Calculated properties

When Cu in an interstitial position neighboring C replacing O in α-quartz SiO$_2$ (space group No. 154) (net spin 1 μB at charge -2 and 0 μB at charge -3, in a metastable form at charge -3) is calculated with DFT-HSE06 (remark: one charge is never the lowest (negative U); an unsure charge correction), the ΔQ (-2/-3) is 5.20 amu^½ Å and the largest atom displacement on changing charge state, -2/-3 is 0.47 Å.